Calculated properties

cubic rubidium cadmium fluoride / r2SCAN (remark: doubtful) / hole mass (harmonic mean over directions) 1.038 m_e
B2 RhMn / PBEsol / refractive index at 193 nm 0.875
tetragonal silicon disulfide in I-42d, #122, under +3.6% shear between [110] and [001] / PBEsol / theoretical band gap 2.90 eV
Ca3Ni8In in R3m / r2SCAN / volume 14.6 Å³ per atom
Mn-Ir-Ga compound Mn₃Ir₄Ga in Pmmm, #47, (001)-plane biaxial strain: -2.4%, cell clamped out of plane / HSE06 / theoretical band gap 0.00 eV
Co-Ga-Al compound CoGaAl₂ in Cmcm, #63 / HSE03 / theoretical band gap 0.00 eV
SnF₄ (tin(IV) fluoride) in C2/c, #15, at 2 GPa / r²SCAN+D3(BJ) (remark: doubtful) / hole mass (harmonic mean over directions) 2.556 m_e
BaScIrO₆ (barium scandium iridium oxide) in P312, #149 / PBEsol / volume 15.4 Å³ per atom